Simulation summary

## an SnS-type monolayer of PbSnS2 (Sn and S above, Pb and S below), uniform polarization reversal at fixed lattice, at the transition state
r²SCAN+rVV10 results
remark: not checked against measurements
shortest Pb-S bond distance (Pb coordination number 5): 2.63 Å
longest Pb-S distance for 5-coordinate Pb: 3.03 Å
shortest Sn-S bond distance (Sn coordination number 5): 2.57 Å
longest Sn-S distance for 5-coordinate Sn: 3.17 Å